First-principles data

crystal  space group  case  method  remark  result
ZnF2 bulk  P42/mnm  etch reaction ZnF2(s) + CH3CN(g) → ZnF2(CH3CN)(g)  rev-vdW-DF2//r²SCAN+rVV10  only r2SCAN+rVV10 has a lab check's verdict  net reaction energy per atom removed 1.62 eV
reaction Ir(MeCp)(chd)* → Ir(cyclo[CH2CHCHCHCHCH])(MeCp)* + H* on Ir(211) precovered with 7.7 CO per nm²  -  1.82 nm² cell, chd: 1,3-cyclohexadiene  r²SCAN+rVV10//rev-vdW-DF2  the same calculation in rev-vdW-DF2 missed its lab check on clean surfaces' barriers; the clean surface's value is doubtful; it binds differently on the clean surface; the top lies below the separated reactants or products  change in transition-state energy from the clean surface, with both energies relative to the gas 2.05 eV
near-interface V_O–H complex for SiO2 on Si0.75Ge0.25(001) pseudomorphically strained to Si  -  z = 5.6 Å into amorphous SiO2, with z = 0 at interface 1  hybrid DFT (HSE06)  one site in one model; not checked against measurements  E_bind of H (isolated-atom reference, positive = stable against loss of the atom), same charge 0 with and without the atom 1.72 eV; Eb vs. free H atom (EF = EV of Si0.75Ge0.25, positive when bound) 2.19 eV; energy cost of removing the bound H as a free atom with EF at mid-gap of Si0.75Ge0.25 1.74 eV; Eb vs. free H atom (EF = Ec of Si0.75Ge0.25, > 0 if bound) 1.72 eV
hydroxylated monoclinic ZrO2 (-111) facet with 4.5 μ-OH groups per nm²  -  surface Zr atom (bonded to 6 O; 1.8 Å below the adsorbate-free surface's top heavy atom) beside intact adsorbed GaEt3, coverage 0.75 × 10¹⁴ cm⁻²  r²SCAN+rVV10  a bond of the surface opens  shortest Zr–O bond length 2.08 Å; length of the longest zirconium–oxygen bond 2.18 Å
reaction Al(CH3CH(CH2)CH3)(acac)* → Al(CH3CH(CH2)CH3)* + acac* on Al/Cu-terminated η2-CuAl(001) (axes b < c < a)  -  acac: acetylacetonate  harmonic transition-state theory on r²SCAN+rVV10//rev-vdW-DF2  the same calculation in rev-vdW-DF2 missed its lab check on barriers  log10 of the forward rate constant in s⁻¹ at 200 °C -5.6; log10 of the forward rate constant in s⁻¹ at 300 °C -2.0; log10 of the forward rate constant in s⁻¹ at 400 °C 0.5; log10 of the reverse rate coefficient in s⁻¹ per surface site at 300 °C, for unit coverages of the reacting species 8.3
(111) surface of germanium with every outermost atom terminated by a single bromine atom  -  etch step (*Ge)3GeBr + H(g) → (*Ge)2GeHBr + *Ge• (H• breaking the Ge-Ge back bond), in-plane cell area of 1.25 nm²  rev-vdW-DF2//r²SCAN+rVV10  r2SCAN+rVV10 missed its lab check on barriers; a lower path may exist; for an etchant aimed at that atom, though a free one may go elsewhere; semilocal DFT tends to lower or remove radicals' barriers; the saddle may be that of another motion  ΔE‡ relative to the adsorbed reactants 0.19 eV; ΔE‡ measured from the separated reactants 0.10 eV; reverse activation energy 1.01 eV; overall activation barrier ΔE‡ (largest uphill difference between any state and a subsequent one) 0.19 eV
monoclinic gallium(III) oxide  -  selenium substituting for oxygen (Se_O), three-coordinated O site next to two octahedral Ga, defect charge +2, Se relaxed away from the ideal site, carrier scattering omitted, average over directions  HSE06 (partly with r²SCAN force constants) + T-matrix and Boltzmann transport  the same calculation in r2SCAN missed its lab check on dopants that give free carriers; the defect's scattering is probably a little low  lattice heat conductivity for 1 × 10¹⁷ defects per cubic centimetre at 300 K 16.2 W/(m K); 300 K lattice thermal conductivity at a defect density of 1E18 cm-3 16.2 W/(m K); lattice thermal conductivity (LTC) with 1 × 10^19 defects/cm^3 at T = 300 K 15.5 W/(m K); lattice contribution to the thermal conductivity at 300 K with 1 × 10²⁰ defects per cm³ 12.0 W/(m K); κph (T = 300 K, n_def = 1 × 10²¹ cm⁻³) 6.02 W/(m K)
amorphous phase of In-Ga-Zn-O with 3:1:1 cation stoichiometry  -  O atom (bonded to 3 In and 1 Zn; 3.62 Å from the defect) at interstitial H (charge +1; as a hydroxyl; nearest metals Zn at 2.4 Å, In at 2.6 Å, In at 2.7 Å, In at 2.8 Å and In at 3.4 Å)  HSE06 on r²SCAN geometries  such values missed their lab check; a learned potential made the glass  ¹⁷O quadrupolar coupling constant C_Q -2.11 MHz
vacant O site near the junction of SiO2 with the (001) surface of Ge  -  0.4 Å on the Ge side of interface 2, site bonded to 2 Ge atoms  DFT (r2SCAN)  one site in one model; shallow levels aren't counted  Fermi-level-independent charge state within the band gap of Ge 0.00 e
iridium monosilicide  Pnma  osmium substituting for silicon (Os_Si), chemical-potential range limited by precipitation of the pure elements or by vacancies forming spontaneously, without other compounds as competing phases  PBEsol on r²SCAN geometries  not checked against measurements  heat of solution of bulk osmium at the Ir-rich limit 2.71 eV; heat of solution of bulk osmium at the Si-rich limit 4.17 eV
amorphous phase of In-Ga-Zn-O with 2:3:1 cation stoichiometry  -  Ga atom (bonded to 4 O; 2.85 Å from the defect) at an O vacancy holding one H (charge +1; as H on metal; the missing O was bonded to 2 In and 1 Ga; nearest metals Ga at 1.9 Å, In at 1.9 Å, In at 2.5 Å, Ga at 2.9 Å and Zn at 3.0 Å)  DFT (r2SCAN)  such values missed their lab check; a learned potential made the glass  gallium-71 quadrupolar coupling C_Q 6.1 MHz; quadrupolar asymmetry 0.87
pristine (110) face of NiAl  -  ordered monolayer of the alkyne C14H26 (R-C≡CH → RCC* + ½ H2, R = dodecyl), grafting density 3.46 molecules/nm², 2 per simulation cell  rev-vdW-DF2  this kind of calculation missed its lab check; such tilts were far too large  mean tilt angle θ of the tails relative to the surface normal 54.5 degrees
tetragonal STO  -  chromium substituting for titanium (Cr_Ti), charge -1, spin 3/2, about C1 symmetry, nucleus: Ti with 6 O at 1.86 to 2.05 Å, 3.84 Å from the atom with the most spin, mean of 3 alike  DD-PBE0 on HSE06 geometries  some of the distortion may be the host's own; its structure isn't quite that of the measured centre  integrated spin magnetization in the atom's Voronoi volume 0.013 electrons
gaseous SnCl2(OEt)  -  name: dichloro(ethoxo)tin  CCSD(T)//ωB97X-D3(BJ)  not checked against measurements  first vertical ionization energy 9.02 eV; E(neutral) − E(anion) with both at the neutral equilibrium geometry 3.00 eV; electron affinity (adiabatic) 3.86 eV; anion VDE 4.48 eV
rock-salt magnesia  -  titanium substituting for magnesium complexed with the magnesium vacancy (Ti_Mg–V_Mg), charge +2, spin 1, about C2v symmetry, nucleus: Ti with 6 O at 1.88 to 2.10 Å, part of the defect, 4.58 Å from the atom with the most spin  hybrid DFT (HSE06)  not checked against measurements; HSE06, which gave the structure, may spread the hole too far  CQ(⁴⁷Ti) -13.9 MHz; η_EFG 0.42
bulk BP (F-43m) in which 1.56% of the boron sites are occupied by germanium (impurity density 6.7×10²⁰ cm⁻³)  -  neutral dopants arranged periodically, fixed undoped r2SCAN cell, without spin-orbit interaction  DFT (r2SCAN)  not checked against measurements  εF − εc for rigid undoped-host bands at matched electron concentration 0.193 eV; Fermi-level DOS of the undoped crystal in the rigid-band approximation (RBA) at the same electron density n 5.2e+21 per eV per cm³
α-quartz silicon dioxide  P3_221  germanium substituting for silicon complexed with sulfur substituting for oxygen (Ge_Si–S_O), charge -1, spin 1/2, about C1 symmetry, nucleus: S with 1 Si at 2.03 Å and 1 Ge at 2.39 Å, part of the defect, 2.39 Å from the atom with the most spin  hybrid DFT (HSE06)  a lower, rearranged state exists; the isotropic part lacks core polarization  isotropic hyperfine parameter a for ³³S 49.6 MHz; ³³S anisotropic hf interaction constant b (A_parallel = a_iso + 2b) 32.8 MHz
gaseous Nb(O)HEt2  -  name: diethylhydridooxoniobium  G0W0@ωB97X-D3(BJ)//ωB97X-D3(BJ)  not checked against measurements  ionisation energy of occupied level 13, counted from the highest, degenerate levels grouped 24.5 eV; ionisation energy of occupied level 14, counted from the highest, degenerate levels grouped 26.2 eV
amorphous HfAl2O5  -  one Kr atom, at one cell's bottleneck, in a ring of 4 Al, 1 Hf and 5 O atoms, centred 1 Å from the nearest atom of the undisturbed glass, closest contact Kr to O 2.55 Å  r²SCAN+rVV10  not checked against measurements; a learned potential made the glass; bonds of the glass change; one of the path's saddles is unconfirmed, so the barrier may be too low; a lower path may be missing; counted from a lower form of the glass  migration energy Em (deepest site to the peak of the lowest-barrier path across the glass) 4.05 eV
gas-phase dissociative ionization e⁻ + PdCp2 → PdCp⁺ + Cp + 2 e⁻  -  -  r²SCAN-D4//ωB97X-D3(BJ)  not checked against measurements; a ground state's spin is unsure  thermodynamic energy threshold E_thr at 0 K 9.43 eV
ferroelectric orthorhombic hafnia  -  nitrogen substituting for oxygen complexed with scandium substituting for hafnium (N_O–Sc_Hf), charge +1, spin 1/2, on the O site with 3 Hf at a mean 2.10 Å, about C1 symmetry, nucleus: Hf with 6 O at 2.04 to 2.21 Å and 1 N at 2.19 Å, 2.19 Å from the atom with the most spin  DD-PBE0 on HSE06 geometries  the electron may be partly the host's own  integrated spin magnetization in the atom's Voronoi volume -0.008 electrons
β-Si3N4(0001) with a mixed termination of 6.0 NH2 nm⁻² and 6.0 NH nm⁻²  -  etch step (*N)GeF3 + HF(g) → *NH + GeF4(g) (HF breaking the last Ge-N back bond; once the site has reacted with 2 HF; Ge in place of the reacting Si atom; the site also has a dative bond to *NH; the site also has a dative bond to *NH2), in-plane cell area of 1.50 nm²  r²SCAN+rVV10  not checked against measurements; other bonds change too; the by-product is still bonded; the reference surface relaxed to a lower form  adsorbed product complex energy with respect to the isolated reactants -0.96 eV; desorption energy of the gas-phase product 1.64 eV
In on Si's site near the interface of amorphous SiO2 on amorphous InGaZnO4 (model 2)  -  d = 3.0 Å from interface 1 into a-SiO2, local coordination 4 × O  HISS  one site in one model; a metastable level in HSE06; involves a charge at which the stack's own anions bond to each other; the same calculation in HSE06 missed its lab check  Et − Ev (+1/0), a-InGaZnO4 1.44 eV
amorphous Ga-Zn-O with Ga:Zn = 5:1  -  O atom (bonded to 1 Ga and 2 Zn; 3.96 Å from the defect) at an O vacancy holding one H (charge -1; as H on metal; the missing O was bonded to 3 Ga; nearest metals Ga at 1.6 Å, Ga at 1.7 Å, Ga at 2.1 Å, Ga at 3.2 Å and Ga at 3.6 Å)  DFT (r2SCAN)  not checked against measurements; a learned potential made the glass; metals trap two of the electrons; without the cell's charged background, about 0.2 eV higher per unit of positive charge; with the core hole its sign may differ  initial-state ΔBE(O 1s) vs. the O mean in the defect-free film -0.27 eV; initial-state O 1s core-level binding energy shift relative to the same atom in the defect-free structure 0.01 eV